DFT results

Calculations on ordered Ga$_{0.25}$Al$_{0.75}$As (10-10) (P3m1, no. 156) with r2SCAN+rVV10 yield a semilocal ionization energy of 5.40 eV and an electron affinity at the semilocal level of 3.70 eV.